First-principles data

r²SCAN predicts that Ta4BC2 (space group Cmcm) has a mean Bader effective charge QB of Ta of 1.42 e, a mean Bader effective charge QB of B of -1.65 e and a mean Bader effective charge QB of C of -2.02 e.